DFT results

According to r2SCAN, elemental silicon (Si) (space group No. 227) (tensile loading in the [211] direction, uniaxial stress state) has a d(Si–Si) (most elongated Si–Si bond, tensile strain ε = 0%) of 2.356 angstrom, a d(Si–Si) (most elongated Si–Si bond, tensile strain ε = 1%) of 2.367 angstrom, a d(Si–Si) (most elongated Si–Si bond, tensile strain ε = 2.5%) of 2.387 angstrom, a d(Si–Si) (most elongated Si–Si bond, tensile strain ε = 5%) of 2.420 angstrom, a d(Si–Si) (most elongated Si–Si bond, tensile strain ε = 7.5%) of 2.460 angstrom and a d(Si–Si) (most elongated Si–Si bond, tensile strain ε = 10%) of 2.501 angstrom.